When an In atom (bonded to 6 O; 3.70 Å from the defect) at interstitial H (charge -1; as a hydroxyl; nearest metals Zn at 2.5 Å, Zn at 2.7 Å, In at 2.7 Å, In at 3.0 Å and In at 3.0 Å) in In-Zn-O in the amorphous phase (In:Zn at. ratio 2:1) is calculated with LAK on r2SCAN geometries (remark: such values missed their lab check, which had only other elements; a learned potential made the glass; the structure isn't a minimum in HSE06; it may ionize in a larger cell; metals trap two of the electrons, and in HSE06 such forms are almost never as stable as charge +1; includes a lasting rearrangement of the glass; the sign means little, as η is near 1), the indium-115 quadrupolar coupling C_Q is -130 MHz.
We ran HSE06 on r2SCAN geometries on an In atom (bonded to 6 O; 3.44 Å from the defect) at an O vacancy holding two H (charge 0; as two H on metals; the missing O was bonded to 2 In and 2 Ga; nearest metals Ga at 1.6 Å, Ga at 1.9 Å, In at 2.9 Å, In at 3.4 Å and In at 3.5 Å) in amorphous mixed oxide of indium, gallium and zinc in the atomic proportions 3:2:1 (remark: such values missed their lab check, which had only other elements; a learned potential made the glass; includes a lasting rearrangement of the glass) and found that its indium-115 quadrupolar coupling C_Q is -121 MHz.
We ran HSE06 on r2SCAN geometries on an In atom (bonded to 6 O; 3.95 Å from the defect) at an O vacancy with one H 2.7 Å away (charge -1; as H on metal; the missing O was bonded to 2 In and 1 Ga; the metals nearest to the vacant site are In at 1.5 Å, Ga at 1.7 Å, In at 2.9 Å, Zn at 3.2 Å and In at 3.3 Å) in amorphous In-Ga-Zn oxide (In:Ga:Zn = 3:1:1) (remark: such values missed their lab check, which had only other elements; a learned potential made the glass; metals trap two of the electrons, and in HSE06 such forms are almost never as stable as charge +1; includes a lasting rearrangement of the glass) and found that its indium-115 quadrupolar coupling C_Q is 155 MHz.
We ran DFT-r2SCAN on an In atom (bonded to 6 O; to 5 O without the defect; 2.68 Å from the defect) at interstitial H (charge -1; as a hydroxyl; nearest metals In at 2.4 Å, Zn at 2.5 Å, In at 2.7 Å, In at 2.9 Å and In at 2.9 Å) in In-Zn-O in the amorphous phase (In:Zn at. ratio 5:1) (remark: such values missed their lab check, which had only other elements; a learned potential made the glass; it may ionize in a larger cell; metals trap two of the electrons, and in HSE06 such forms are almost never as stable as charge +1; the sign means little, as η is near 1) and found that its indium-115 quadrupolar coupling C_Q is 179 MHz and its asymmetry parameter of the nuclear quadrupole interaction is 0.96.
We ran DFT-r2SCAN on an In atom (bonded to 5 O; 2.57 Å from the defect) at interstitial H (charge +1; as a hydroxyl; nearest metals In at 2.4 Å, In at 2.6 Å, In at 2.7 Å, In at 2.9 Å and In at 3.0 Å) in amorphous In₂O₃ (remark: such values missed their lab check, which had only other elements; a learned potential made the glass) and found that its indium-115 quadrupolar coupling C_Q is -239 MHz and its asymmetry parameter of the nuclear quadrupole interaction is 0.39.
We ran HSE06 on r2SCAN geometries on an In atom (neighbours O at 2.12, 2.17, 2.18 and 2.20 Å; H at 1.86 Å; nearest metal Zn at 3.17 Å; 1.86 Å from the defect) at an O vacancy with one H 2.0 Å away (charge -1; as H on metal; the missing O was bonded to 1 In, 1 Ga and 1 Zn; the metals nearest to the vacant site are Zn at 1.6 Å, Ga at 1.7 Å, In at 2.3 Å, Zn at 3.4 Å and In at 3.4 Å) in amorphous mixed oxide of indium, gallium and zinc in the atomic proportions 5:1:6 (remark: such values missed their lab check, which had only other elements; a learned potential made the glass; it may ionize in a larger cell; metals trap two of the electrons, and in HSE06 such forms are almost never as stable as charge +1) and found that its indium-115 quadrupolar coupling C_Q is 171 MHz and its asymmetry parameter of the nuclear quadrupole interaction is 0.79.
We ran DFT-r2SCAN on an In atom (bonded to 5 O; to 6 O without the defect; 2.47 Å from the defect) at an O vacancy holding one H (charge +1; as H on metal; the missing O was bonded to 3 In and 1 Ga; nearest metals In at 2.1 Å, Ga at 2.2 Å, In at 2.2 Å, In at 2.5 Å and In at 3.4 Å) in In-Ga-O in the amorphous phase (In:Ga at. ratio 3:1) (remark: such values missed their lab check, which had only other elements; a learned potential made the glass) and found that its indium-115 quadrupolar coupling C_Q is -247 MHz and its asymmetry parameter of the nuclear quadrupole interaction is 0.74.